Computed values

Mn14FeCo [P4/mmm]; r²SCAN; C11 169 GPa; C12 -22.0 GPa; C13 60.6 GPa; C33 118 GPa; C44 93.4 GPa; C66 32.6 GPa
Sr3Cu2Si2 [C2/m]; r²SCAN; C11 69.9 GPa; C12 31.1 GPa; C13 31.9 GPa; C22 63.7 GPa; C23 27.2 GPa; C33 77.4 GPa
CaMg3Au [P21/m]; r²SCAN (remark: elastically unstable); C46 6.3 GPa
Cr2RuSe4 [P-1]; r²SCAN; C45 2.2 GPa; C46 -0.2 GPa; C56 -0.8 GPa
Ta5Nb7 [Cmmm]; r²SCAN; C44 36.5 GPa; C55 34.8 GPa; C66 29.9 GPa
C5H12CdCl3N [Cc]; r²SCAN+rVV10; C11 32.9 GPa; C12 13.4 GPa; C13 10.5 GPa; C22 25.9 GPa; C23 10.3 GPa; C33 33.6 GPa
MgMnSe2 [Pna21]; r²SCAN+rVV10; C11 72.9 GPa; C12 44.2 GPa; C13 39.6 GPa; C22 73.8 GPa; C23 39.5 GPa; C33 80.4 GPa
LaFeNiSi2 [I-4m2]; r²SCAN; C11 212 GPa; C12 63.1 GPa; C13 76.9 GPa; C33 150 GPa; C44 87.0 GPa; C66 61.2 GPa
Ni5ZnP [P4/mmm]; r²SCAN; C11 282 GPa; C12 164 GPa; C13 158 GPa; C33 272 GPa; C44 104 GPa; C66 111 GPa
Ag4AuIn [C2/m]; r²SCAN; C44 38.4 GPa; C55 22.7 GPa; C66 38.8 GPa; C15 14.6 GPa; C25 -1.1 GPa; C35 -16.9 GPa
bismuth(III) oxide (Bi2O3) [Pbcn]; r²SCAN; C11 91.3 GPa; C12 17.9 GPa; C13 38.5 GPa; C22 26.8 GPa; C23 7.0 GPa; C33 112 GPa
Ca2Pt6AlB [R-3m]; r²SCAN; C11 238 GPa; C12 92.5 GPa; C13 115 GPa; C33 200 GPa; C44 56.0 GPa; C14 -19.3 GPa